crystal	case	method	remark	IM4 adduct electronic energy relative to the sum of the isolated reactant energies [kJ mol⁻¹]
the aqueous cleavage of the Si-N bond of Si(NH2)2(OH)-NHSiH3 (a cluster model of silicon nitride) by water (helped by H2SO4)	3 further explicit waters, etchant at 1 mol/L, its parts already together, associative path	ωB97M-V/SMD//B3LYP-D4	this method missed its lab check	-142.0